Relaxed structures from a DFT study of a C vacancy near the interface of Al2O3 on 4H-SiC(0001)

They can include metastable forms and reference structures, such as a clean host or a free molecule. Learned potentials proposed many of the starting structures, and made any amorphous part.

A periodic cell (Al50C74H4O81Si75), relaxed in HSE06:
284
Lattice="11.0974 0 0 -0.4268 11.0892 0 0.2194 0.2714 24.2736" pbc="T T T"
C 8.203 0.801 0.139
C 7.332 3.745 0.228
C 4.301 4.436 0.181
C 6.518 6.656 0.222
C 3.473 7.524 0.236
C 0.46 8.213 0.21
C 5.621 9.629 0.181
C 0.073 0.106 0.302
C 5.193 1.516 0.323
C 10.347 3.111 0.276
C 8.713 8.908 0.288
C 2.607 10.482 0.262
C 2.23 2.341 0.376
C 1.315 5.247 0.374
C 9.488 5.985 0.459
Si 6.509 0.267 0.812
Si 8.627 2.528 0.817
Si 4.772 6.192 0.754
Si 1.754 7.029 0.825
Si 6.925 8.399 0.802
Si 0.475 1.855 0.911
Si 5.624 3.267 0.853
Si 7.755 5.448 0.914
Si 3.952 9.216 0.885
Si 0.889 9.909 0.882
Si 9.024 10.682 0.879
Si 3.505 1.074 0.983
Si 2.652 4.057 1.004
Si 9.96 7.691 1.036
Si 10.74 4.777 1.113
C 6.493 0.3 2.729
C 8.621 2.53 2.746
C 4.781 6.226 2.686
C 1.857 7.002 2.693
C 6.942 8.432 2.719
C 3.481 1.06 2.827
C 0.502 1.824 2.805
C 5.613 3.265 2.756
C 2.629 4.029 2.846
C 7.754 5.467 2.797
C 3.933 9.223 2.754
C 0.926 9.936 2.772
C 9.046 10.661 2.78
C 9.946 7.681 2.917
C 10.759 4.804 2.97
Si 5.21 7.949 3.347
Si 1.759 0.568 3.424
Si 9.88 1.3 3.412
Si 6.905 2.029 3.375
Si 3.915 2.79 3.435
Si 6.036 4.99 3.385
Si 3.099 5.762 3.373
Si 8.188 7.188 3.426
Si 2.233 8.725 3.366
Si 10.322 9.424 3.447
Si 7.333 10.157 3.385
Si 4.363 10.922 3.408
Si 0.917 3.54 3.495
Si 9.015 4.247 3.459
Si 0.266 6.546 3.551
C 1.724 0.569 5.311
C 9.857 1.268 5.31
C 6.854 2.011 5.28
C 3.863 2.776 5.316
C 8.928 4.203 5.333
C 5.982 4.977 5.281
C 3.057 5.736 5.261
C 8.086 7.174 5.306
C 5.159 7.947 5.256
C 2.201 8.726 5.254
C 10.301 9.317 5.332
C 7.301 10.145 5.283
C 4.316 10.91 5.292
C 0.845 3.606 5.366
Si 1.732 6.971 5.715
Si 6.444 0.292 5.915
Si 3.445 1.044 5.922
Si 0.444 1.819 5.949
Si 8.546 2.483 5.94
Si 5.579 3.255 5.918
Si 2.587 4.032 5.933
Si 7.666 5.455 5.932
Si 4.735 6.229 5.907
Si 6.848 8.432 5.92
Si 3.89 9.184 5.901
Si 0.891 9.902 5.925
Si 9.009 10.605 5.931
Si 10.543 4.838 6.02
Si 9.783 7.517 5.994
C 1.663 6.928 7.688
C 6.417 0.282 7.8
C 3.436 1.04 7.803
C 0.452 1.774 7.827
C 8.538 2.5 7.826
C 5.58 3.26 7.804
C 2.584 4.005 7.815
C 7.693 5.474 7.814
C 4.711 6.218 7.793
C 9.808 7.685 7.847
C 6.836 8.427 7.805
C 3.854 9.169 7.792
C 0.882 9.894 7.805
C 8.981 10.642 7.81
C 10.656 4.717 7.879
Si 8.11 0.772 8.444
Si 5.148 1.53 8.421
Si 2.165 2.275 8.443
Si 4.295 4.49 8.429
Si 1.281 5.22 8.43
Si 3.399 7.437 8.379
Si 0.431 8.162 8.418
Si 8.536 8.924 8.45
Si 2.58 10.407 8.439
Si 10.698 11.122 8.43
Si 10.246 2.982 8.455
Si 7.279 3.764 8.462
Si 9.388 5.971 8.487
Si 6.418 6.704 8.454
Si 5.559 9.648 8.452
C 8.084 0.77 10.339
C 5.148 1.544 10.292
C 10.237 2.969 10.332
C 4.299 4.48 10.323
C 1.293 5.202 10.345
C 9.412 5.992 10.343
C 6.425 6.698 10.338
C 3.398 7.433 10.291
C 0.45 8.15 10.319
C 8.533 8.932 10.324
C 2.577 10.421 10.342
C 10.698 11.106 10.31
C 2.17 2.276 10.352
C 7.293 3.79 10.376
C 5.546 9.64 10.355
Si 0.448 1.748 10.901
Si 8.521 2.492 10.906
Si 5.593 3.259 10.916
Si 2.596 4.001 10.936
Si 10.654 4.716 10.943
Si 4.712 6.22 10.911
Si 1.714 6.912 10.948
Si 3.832 9.151 10.927
Si 0.876 9.869 10.933
Si 8.968 10.649 10.907
Si 6.367 0.278 10.972
Si 3.461 1.06 10.953
Si 7.742 5.539 11.05
Si 9.823 7.718 10.957
Si 6.835 8.414 10.999
H 0.487 1.691 12.375
H 4.656 6.222 12.401
O 10.555 4.656 12.527
O 9.059 10.734 12.539
O 6.139 0.309 12.598
O 3.613 1.149 12.631
O 8.409 2.436 12.567
O 5.593 3.186 12.588
O 2.763 4.015 12.618
O 1.816 6.871 12.61
O 9.726 7.9 12.61
O 6.88 8.285 12.598
O 3.705 9.229 12.584
O 0.861 9.67 12.577
O 7.955 5.718 12.674
Al 4.008 2.9 13.548
Al 4.218 10.803 13.462
Al 8.089 7.432 13.554
Al 2.007 8.484 13.645
Al 9.546 1.037 13.749
Al 9.355 4.088 13.673
Al 10.152 9.435 13.677
Al 6.892 2.374 13.763
Al 2.542 5.413 13.921
O 10.315 2.604 14.137
O 10.461 11.113 14.409
O 7.939 1.026 14.598
O 5.135 1.964 14.637
O 7.735 3.775 14.592
O 8.689 8.906 14.612
O 2.715 10.134 14.585
O 3.921 4.388 14.721
O 2.865 7.077 14.71
O 0.477 8.791 14.765
O 2.008 1.655 14.88
Al 1.074 11.027 14.869
O 1.258 4.538 14.951
Al 0.696 2.787 15.056
O 9.765 5.209 15.061
O 5.136 10.467 15.133
O 7.63 6.823 15.246
Al 7.955 5.141 15.727
Al 6.672 11.18 15.778
Al 0.142 5.481 15.977
Al 3.814 9.616 16.063
Al 4.733 1.377 16.242
Al 8.153 8.387 16.221
Al 4.433 4.385 16.408
Al 2.834 7.16 16.469
O 10.957 2.395 16.642
O 0.967 6.894 16.604
Al 0.376 8.623 16.59
O 0.579 10.669 16.622
O 6.218 4.372 16.757
O 4.523 8.005 16.823
O 2.305 8.881 16.844
O 6.392 1.382 16.892
O 7.369 10.019 16.895
O 3.465 11.119 17.023
O 4.038 2.771 17.134
O 9.712 8.468 17.15
O 8.879 5.069 17.325
O 3.244 5.533 17.255
Al 0.236 0.945 17.561
O 0.345 4.712 17.637
Al 6.847 2.946 17.694
O 7.296 7.456 17.721
Al 10.036 3.574 17.756
Al 1.918 10.441 17.86
O 8.53 2.626 18.085
Al 5.627 7.782 18.204
O 1.842 1.097 18.377
Al 1.881 5.168 18.415
Al 8.639 6.478 18.369
O 9.66 11.237 18.544
Al 3.273 2.112 18.581
O 0.591 9.065 18.632
Al 7.141 10.312 18.686
O 5.558 9.486 18.883
Al 9.91 9.061 18.971
O 10.625 2.638 19.248
O 2.37 3.556 19.208
Al 9.153 1.466 19.402
O 6.174 3.462 19.366
O 9.829 7.237 19.419
O 2.702 10.007 19.355
O 4.604 1.195 19.481
O 5.371 6.457 19.518
O 7.377 0.812 19.553
O 8.217 9.315 19.625
O 1.707 6.432 19.688
Al 4.32 10.473 19.667
O 8.144 5.515 19.779
Al 1.799 8.416 19.838
Al 6.485 5.117 19.955
Al 1.004 2.85 20.13
Al 5.928 2.051 20.459
O 3.413 8.139 20.583
Al 9.449 6.291 20.929
O 10.234 9.705 20.997
O 1.523 1.378 21.051
Al 4.449 6.904 21.07
O 9.623 1.163 21.205
O 0.687 4.183 21.221
Al 1.518 5.812 21.435
Al 8.542 9.196 21.428
O 4.539 10.335 21.431
Al 11.159 0.279 21.513
O 1.397 9.058 21.532
O 4.43 2.563 21.613
O 3.437 5.486 21.619
O 11.037 6.84 21.74
O 8.318 7.409 21.721
O 7.216 2.343 21.8
O 6.465 5.15 21.792
O 5.776 7.881 21.834
O 9.262 4.703 22.037
Al 3.054 9.346 22.021
O 7.292 10.364 21.981
Al 2.99 1.457 22.133
Al 8.275 0.949 22.395
Al 7.673 3.96 22.534
Al 0.005 8.525 22.537
Al 5.771 9.592 22.489
Al 3.958 4.073 22.626
Al 6.92 6.791 22.569
Al 10.854 4.241 22.776
O 2.769 10.971 23.033
O 3.621 8.088 23.1
O 0.386 0.402 23.163
O 2.621 2.826 23.194
O 1.242 5.275 23.242
O 9.386 9.138 23.163
H 5.386 1.782 23.503
H 9.776 6.307 23.645

A periodic cell (Al50C74H4O81Si75, charge -1, net moment 1 μB), relaxed in HSE06:
284
Lattice="11.0974 0 0 -0.4268 11.0892 0 0.2194 0.2714 24.2736" pbc="T T T"
C 8.202 0.803 0.138
C 7.336 3.748 0.231
C 4.304 4.435 0.181
C 6.521 6.656 0.227
C 3.478 7.521 0.219
C 0.464 8.211 0.199
C 5.621 9.629 0.185
C 0.075 0.102 0.295
C 5.194 1.517 0.323
C 10.349 3.103 0.265
C 8.716 8.909 0.28
C 2.608 10.48 0.262
C 2.231 2.338 0.375
C 1.319 5.242 0.361
C 9.493 5.984 0.459
Si 6.508 0.268 0.818
Si 8.63 2.53 0.822
Si 4.772 6.191 0.762
Si 1.761 7.025 0.809
Si 6.928 8.399 0.809
Si 0.476 1.848 0.909
Si 5.627 3.269 0.859
Si 7.762 5.451 0.924
Si 3.95 9.211 0.89
Si 0.891 9.905 0.882
Si 9.024 10.683 0.877
Si 3.506 1.072 0.986
Si 2.654 4.054 1.006
Si 9.964 7.694 1.037
Si 10.747 4.769 1.11
C 6.491 0.302 2.732
C 8.624 2.536 2.747
C 4.778 6.221 2.691
C 1.863 6.995 2.657
C 6.944 8.431 2.724
C 3.484 1.058 2.827
C 0.504 1.811 2.796
C 5.62 3.268 2.758
C 2.633 4.021 2.843
C 7.763 5.472 2.805
C 3.926 9.215 2.758
C 0.928 9.931 2.765
C 9.04 10.668 2.77
C 9.952 7.693 2.905
C 10.771 4.788 2.954
Si 1.764 0.557 3.426
Si 9.881 1.304 3.414
Si 6.91 2.033 3.379
Si 3.922 2.79 3.439
Si 6.042 4.996 3.394
Si 3.082 5.761 3.385
Si 8.209 7.197 3.436
Si 5.209 7.944 3.353
Si 2.219 8.702 3.376
Si 10.319 9.439 3.448
Si 7.332 10.159 3.388
Si 4.359 10.914 3.411
Si 0.926 3.52 3.496
Si 9.035 4.255 3.467
Si 0.276 6.54 3.536
C 1.744 0.545 5.311
C 9.854 1.294 5.31
C 6.87 2.02 5.284
C 3.887 2.771 5.319
C 8.988 4.24 5.343
C 5.999 4.993 5.288
C 2.999 5.735 5.269
C 8.155 7.198 5.318
C 5.162 7.939 5.259
C 2.154 8.669 5.258
C 10.277 9.435 5.324
C 7.296 10.153 5.285
C 4.309 10.893 5.295
C 0.89 3.497 5.359
Si 1.489 6.891 5.699
Si 6.439 0.292 5.913
Si 3.452 1.039 5.92
Si 0.461 1.778 5.947
Si 8.569 2.518 5.94
Si 5.596 3.264 5.917
Si 2.594 4.017 5.926
Si 7.71 5.48 5.932
Si 4.701 6.225 5.903
Si 6.868 8.429 5.919
Si 3.856 9.152 5.895
Si 0.893 9.894 5.918
Si 8.995 10.65 5.929
Si 10.694 4.786 6.02
Si 9.885 7.658 5.999
C 1.647 6.917 7.717
C 6.413 0.282 7.801
C 3.438 1.037 7.805
C 0.453 1.762 7.832
C 8.54 2.505 7.83
C 5.585 3.262 7.807
C 2.584 3.998 7.817
C 7.7 5.481 7.816
C 4.704 6.216 7.795
C 6.833 8.43 7.807
C 3.844 9.16 7.792
C 0.879 9.889 7.808
C 8.973 10.651 7.816
C 10.665 4.696 7.898
C 9.803 7.711 7.869
Si 8.106 0.778 8.443
Si 5.148 1.532 8.418
Si 2.164 2.27 8.441
Si 4.292 4.489 8.425
Si 1.281 5.217 8.442
Si 6.416 6.704 8.447
Si 3.376 7.426 8.372
Si 0.431 8.157 8.433
Si 5.55 9.644 8.444
Si 2.575 10.402 8.435
Si 10.695 11.116 8.431
Si 10.249 2.976 8.461
Si 7.285 3.771 8.458
Si 9.402 5.977 8.469
Si 8.53 8.93 8.456
C 8.079 0.771 10.343
C 5.147 1.545 10.293
C 10.237 2.96 10.345
C 4.299 4.478 10.324
C 9.417 5.993 10.338
C 6.425 6.698 10.338
C 3.396 7.43 10.295
C 0.45 8.152 10.341
C 8.525 8.937 10.335
C 2.575 10.42 10.346
C 10.695 11.102 10.317
C 2.169 2.272 10.357
C 7.296 3.792 10.377
C 1.295 5.195 10.362
C 5.54 9.639 10.355
Si 0.448 1.742 10.905
Si 8.521 2.491 10.906
Si 5.596 3.26 10.91
Si 2.596 3.997 10.936
Si 10.655 4.713 10.942
Si 4.711 6.219 10.907
Si 3.827 9.147 10.923
Si 0.874 9.87 10.94
Si 8.963 10.65 10.908
Si 6.364 0.277 10.97
Si 3.461 1.06 10.952
Si 7.747 5.54 11.042
Si 1.714 6.909 10.952
Si 9.82 7.72 10.957
Si 6.83 8.414 11
H 0.496 1.678 12.381
H 4.656 6.215 12.4
O 10.553 4.659 12.529
O 9.056 10.738 12.544
O 6.137 0.306 12.6
O 3.615 1.15 12.635
O 8.405 2.438 12.572
O 5.598 3.188 12.587
O 2.768 4.012 12.622
O 1.819 6.868 12.621
O 9.72 7.903 12.616
O 6.87 8.28 12.602
O 3.698 9.227 12.587
O 0.861 9.684 12.591
O 7.96 5.716 12.673
Al 4.018 2.908 13.54
Al 8.087 7.431 13.549
Al 4.213 10.803 13.455
Al 2.012 8.488 13.642
Al 9.541 1.043 13.747
Al 9.349 4.092 13.665
Al 10.141 9.441 13.675
Al 6.89 2.377 13.76
Al 2.543 5.419 13.913
O 10.31 2.609 14.138
O 10.444 11.115 14.423
O 7.936 1.031 14.603
O 5.137 1.976 14.64
O 7.733 3.778 14.596
O 8.683 8.908 14.616
O 2.716 10.131 14.592
O 3.923 4.395 14.72
O 2.868 7.081 14.715
O 0.477 8.805 14.771
O 1.995 1.639 14.889
Al 1.061 11.01 14.864
O 1.261 4.535 14.951
Al 0.694 2.783 15.051
O 9.766 5.208 15.062
O 5.131 10.478 15.139
O 7.63 6.822 15.247
Al 7.96 5.143 15.726
Al 6.67 11.184 15.781
Al 0.145 5.479 15.973
Al 3.811 9.618 16.065
Al 4.732 1.375 16.237
Al 8.15 8.388 16.223
Al 4.431 4.385 16.407
Al 2.833 7.162 16.471
O 10.951 2.399 16.641
O 0.964 6.896 16.6
Al 0.372 8.625 16.595
O 0.575 10.665 16.628
O 6.214 4.373 16.763
O 4.523 8.007 16.828
O 6.388 1.384 16.896
O 2.305 8.881 16.851
O 7.366 10.02 16.896
O 3.462 11.121 17.027
O 4.035 2.77 17.131
O 9.707 8.467 17.155
O 8.879 5.072 17.326
O 3.243 5.534 17.256
Al 0.231 0.945 17.554
O 0.346 4.713 17.637
Al 6.841 2.948 17.699
O 7.291 7.457 17.723
Al 10.034 3.577 17.756
Al 1.915 10.444 17.861
O 8.525 2.632 18.086
Al 5.623 7.782 18.212
O 1.837 1.101 18.373
Al 1.881 5.167 18.416
Al 8.636 6.481 18.37
O 9.655 11.242 18.54
Al 3.272 2.11 18.578
O 0.59 9.06 18.632
Al 7.141 10.312 18.687
O 5.555 9.489 18.881
Al 9.91 9.059 18.983
O 10.623 2.64 19.246
O 2.371 3.555 19.205
Al 9.149 1.469 19.402
O 6.169 3.466 19.37
O 9.829 7.234 19.42
O 2.694 10.019 19.361
O 7.377 0.813 19.548
O 4.603 1.197 19.479
O 5.368 6.46 19.525
O 8.212 9.311 19.625
O 1.708 6.432 19.687
Al 4.318 10.473 19.669
O 8.14 5.516 19.777
Al 1.801 8.416 19.837
Al 6.481 5.121 19.962
Al 1.003 2.847 20.126
Al 5.92 2.057 20.467
O 3.422 8.147 20.568
Al 9.449 6.287 20.932
O 1.522 1.377 21.046
O 10.233 9.707 20.976
Al 4.448 6.915 21.089
O 9.62 1.165 21.202
O 0.682 4.182 21.21
Al 1.515 5.808 21.435
Al 8.542 9.196 21.431
O 4.543 10.338 21.43
Al 11.156 0.278 21.508
O 1.399 9.049 21.529
O 4.427 2.564 21.61
O 3.437 5.488 21.618
O 11.038 6.839 21.736
O 8.321 7.406 21.72
O 7.215 2.345 21.798
O 6.468 5.153 21.795
O 5.792 7.886 21.828
O 9.262 4.7 22.031
Al 3.055 9.351 22.019
O 7.291 10.367 21.978
Al 2.987 1.456 22.136
Al 8.274 0.951 22.4
Al 7.674 3.961 22.541
Al 0.01 8.521 22.544
Al 5.773 9.593 22.496
Al 3.955 4.075 22.633
Al 6.925 6.792 22.577
Al 10.854 4.232 22.774
O 2.769 10.969 23.028
O 3.644 8.085 23.078
O 0.388 0.391 23.154
O 2.619 2.826 23.19
O 1.245 5.264 23.229
O 9.387 9.143 23.15
H 5.389 1.784 23.504
H 9.778 6.306 23.646

A periodic cell (Al50C74H4O81Si75, charge -2), relaxed in HSE06:
284
Lattice="11.0974 0 0 -0.4268 11.0892 0 0.2194 0.2714 24.2736" pbc="T T T"
C 8.192 0.802 0.134
C 10.342 3.087 0.241
C 7.331 3.748 0.23
C 4.299 4.432 0.18
C 6.513 6.654 0.231
C 3.469 7.514 0.217
C 0.46 8.207 0.189
C 5.611 9.627 0.187
C 0.071 0.093 0.286
C 5.189 1.516 0.324
C 8.707 8.91 0.261
C 2.602 10.475 0.267
C 2.225 2.334 0.373
C 1.314 5.234 0.35
C 9.487 5.979 0.445
Si 6.5 0.266 0.824
Si 8.626 2.528 0.82
Si 4.762 6.188 0.774
Si 1.751 7.016 0.815
Si 6.922 8.398 0.812
Si 0.471 1.838 0.902
Si 5.623 3.268 0.864
Si 7.759 5.451 0.93
Si 3.94 9.202 0.899
Si 0.885 9.898 0.886
Si 9.017 10.681 0.871
Si 3.501 1.069 0.99
Si 2.647 4.051 1.009
Si 9.951 7.697 1.019
Si 10.74 4.755 1.089
C 6.483 0.301 2.734
C 8.621 2.537 2.744
C 4.763 6.217 2.697
C 1.842 6.982 2.656
C 6.935 8.431 2.726
C 3.482 1.054 2.828
C 0.501 1.797 2.786
C 5.619 3.27 2.759
C 2.629 4.014 2.84
C 7.763 5.475 2.807
C 3.911 9.204 2.763
C 0.922 9.923 2.761
C 9.031 10.672 2.76
C 10.764 4.761 2.913
C 9.931 7.708 2.864
Si 1.763 0.545 3.428
Si 9.879 1.305 3.411
Si 6.91 2.035 3.381
Si 3.922 2.788 3.444
Si 6.04 5 3.401
Si 3.057 5.758 3.416
Si 8.216 7.205 3.436
Si 5.2 7.938 3.36
Si 2.197 8.677 3.404
Si 10.311 9.446 3.44
Si 7.328 10.16 3.388
Si 4.351 10.903 3.417
Si 0.926 3.504 3.488
Si 9.046 4.259 3.465
Si 0.223 6.522 3.495
C 1.761 0.531 5.313
C 9.858 1.313 5.307
C 6.893 2.033 5.286
C 3.912 2.762 5.322
C 0.932 3.427 5.346
C 9.063 4.284 5.346
C 6.024 5.005 5.295
C 2.971 5.724 5.275
C 8.229 7.215 5.322
C 5.174 7.931 5.263
C 2.121 8.632 5.263
C 10.271 9.513 5.31
C 7.298 10.159 5.284
C 4.312 10.88 5.298
Si 1.157 6.79 5.752
Si 6.443 0.295 5.91
Si 3.463 1.033 5.918
Si 0.48 1.75 5.943
Si 8.601 2.553 5.936
Si 5.615 3.273 5.916
Si 2.612 4.015 5.918
Si 7.756 5.502 5.929
Si 4.672 6.219 5.899
Si 6.891 8.425 5.915
Si 3.827 9.122 5.89
Si 0.908 9.882 5.91
Si 8.992 10.681 5.925
Si 10.852 4.759 6.021
Si 9.996 7.764 6.001
C 6.419 0.285 7.801
C 3.446 1.034 7.807
C 0.461 1.756 7.834
C 8.551 2.512 7.83
C 5.597 3.266 7.809
C 2.591 3.994 7.821
C 7.715 5.488 7.816
C 4.707 6.216 7.799
C 1.654 6.915 7.789
C 6.84 8.432 7.807
C 3.845 9.154 7.796
C 0.883 9.886 7.813
C 8.976 10.658 7.817
C 10.684 4.686 7.91
C 9.809 7.729 7.884
Si 8.112 0.784 8.438
Si 5.154 1.534 8.414
Si 2.172 2.269 8.438
Si 4.297 4.491 8.422
Si 6.421 6.705 8.44
Si 3.368 7.419 8.38
Si 5.55 9.642 8.436
Si 2.578 10.397 8.432
Si 10.703 11.112 8.431
Si 10.261 2.978 8.463
Si 7.297 3.778 8.452
Si 1.295 5.221 8.461
Si 9.422 5.983 8.457
Si 0.443 8.153 8.454
Si 8.534 8.932 8.459
C 8.085 0.776 10.343
C 5.154 1.547 10.294
C 4.306 4.478 10.326
C 9.431 5.996 10.337
C 6.434 6.698 10.338
C 3.41 7.431 10.315
C 8.527 8.941 10.343
C 10.699 11.102 10.321
C 2.175 2.27 10.36
C 10.245 2.959 10.351
C 7.305 3.795 10.376
C 1.306 5.189 10.385
C 0.455 8.16 10.369
C 5.545 9.642 10.355
C 2.581 10.42 10.351
Si 3.467 1.06 10.949
Si 0.455 1.742 10.906
Si 8.528 2.494 10.902
Si 5.604 3.263 10.904
Si 2.604 3.994 10.938
Si 10.665 4.713 10.945
Si 4.722 6.218 10.911
Si 3.834 9.146 10.925
Si 0.879 9.876 10.95
Si 8.967 10.652 10.906
Si 6.369 0.279 10.966
Si 7.759 5.543 11.035
Si 1.723 6.908 10.956
Si 9.827 7.724 10.96
Si 6.834 8.415 10.999
H 0.504 1.675 12.384
H 4.675 6.198 12.407
O 10.556 4.662 12.534
O 9.058 10.742 12.546
O 6.144 0.312 12.602
O 3.623 1.155 12.637
O 8.409 2.44 12.573
O 5.608 3.19 12.585
O 2.778 4.009 12.629
O 1.827 6.867 12.634
O 9.717 7.905 12.625
O 6.869 8.277 12.603
O 3.702 9.233 12.594
O 0.867 9.705 12.609
O 7.971 5.71 12.673
Al 4.029 2.916 13.533
Al 8.089 7.43 13.545
Al 4.215 10.81 13.45
Al 2.019 8.494 13.641
Al 9.539 1.049 13.742
Al 9.343 4.098 13.656
Al 10.134 9.447 13.675
Al 6.893 2.377 13.753
Al 2.548 5.427 13.905
O 10.307 2.614 14.139
O 10.431 11.117 14.434
O 7.936 1.035 14.604
O 5.138 1.982 14.641
O 7.731 3.779 14.598
O 8.677 8.912 14.619
O 2.718 10.133 14.598
O 3.929 4.402 14.722
O 2.875 7.087 14.722
O 0.476 8.812 14.775
O 1.986 1.63 14.894
Al 1.053 10.999 14.855
Al 0.693 2.783 15.045
O 1.266 4.536 14.951
O 9.767 5.208 15.062
O 5.13 10.486 15.143
O 7.632 6.822 15.247
Al 7.967 5.144 15.723
Al 6.67 11.188 15.781
Al 0.149 5.478 15.969
Al 3.808 9.621 16.064
Al 4.731 1.374 16.233
Al 8.146 8.388 16.222
Al 4.43 4.386 16.406
Al 2.832 7.164 16.474
O 10.949 2.403 16.639
O 0.962 6.897 16.599
Al 0.368 8.626 16.597
O 0.571 10.662 16.628
O 6.21 4.374 16.768
O 4.522 8.01 16.832
O 6.386 1.387 16.897
O 2.305 8.882 16.855
O 7.362 10.022 16.896
O 3.46 11.124 17.028
O 4.032 2.77 17.128
O 9.702 8.466 17.157
O 8.879 5.076 17.325
O 3.242 5.535 17.259
Al 0.226 0.946 17.546
O 0.346 4.715 17.636
Al 6.836 2.951 17.703
O 7.283 7.457 17.721
Al 10.032 3.58 17.754
Al 1.912 10.445 17.859
O 8.521 2.639 18.087
Al 5.618 7.784 18.219
O 1.832 1.103 18.37
Al 1.88 5.168 18.418
Al 8.63 6.484 18.369
O 9.648 11.246 18.532
Al 3.27 2.108 18.575
O 0.587 9.057 18.629
Al 7.136 10.315 18.685
O 5.55 9.493 18.882
Al 9.908 9.061 18.99
O 10.62 2.64 19.241
O 2.37 3.553 19.201
Al 9.145 1.471 19.4
O 6.161 3.47 19.372
O 9.824 7.232 19.419
O 2.689 10.024 19.36
O 7.376 0.815 19.541
O 4.601 1.197 19.478
O 5.362 6.467 19.533
O 8.202 9.307 19.618
O 1.707 6.434 19.685
Al 4.312 10.473 19.674
O 8.131 5.518 19.772
Al 1.798 8.418 19.837
Al 6.474 5.127 19.967
Al 1.002 2.845 20.12
Al 5.908 2.064 20.474
O 3.418 8.151 20.565
Al 9.443 6.287 20.932
O 10.225 9.713 20.947
O 1.518 1.376 21.041
Al 4.44 6.922 21.107
O 9.615 1.167 21.198
O 0.676 4.184 21.194
Al 1.51 5.807 21.435
Al 8.536 9.198 21.426
O 4.538 10.338 21.433
Al 11.149 0.276 21.501
O 1.392 9.055 21.523
O 4.419 2.563 21.608
O 3.433 5.486 21.615
O 11.035 6.843 21.728
O 8.313 7.406 21.716
O 7.21 2.348 21.794
O 6.465 5.156 21.796
O 5.79 7.892 21.831
O 9.258 4.699 22.02
Al 3.047 9.351 22.027
O 7.284 10.371 21.97
Al 2.979 1.453 22.14
Al 8.268 0.953 22.402
Al 7.67 3.963 22.545
Al 0.01 8.518 22.548
Al 5.77 9.598 22.503
Al 3.946 4.075 22.64
Al 6.921 6.795 22.585
Al 10.85 4.222 22.763
O 2.765 10.966 23.027
O 0.389 0.372 23.143
O 3.632 8.068 23.07
O 9.383 9.152 23.127
O 2.613 2.824 23.186
O 1.243 5.257 23.215
H 5.384 1.783 23.505
H 9.761 6.299 23.631
